Computed values

Be on Al's site next to Ti on Al's site in wurtzite AlN in P63mc (charge +1, spin 1/2, about Cs symmetry, nucleus: Al with 4 N at 1.87 to 1.89 Å, 1.89 Å from the atom with the most spin) was studied in HSE06, where its quadrupole coupling eQVzz/h of ²⁷Al equals 4.45 MHz, its field-gradient asymmetry η equals 0.14, its net spin on the atom (in its Voronoi cell) equals -0.001 electrons, its net s spin on the atom (in its PAW sphere) equals -0.003 electrons, its net p spin on the atom (in its PAW sphere) equals -0.005 electrons and its net d spin on the atom (in its PAW sphere) equals 0.004 electrons.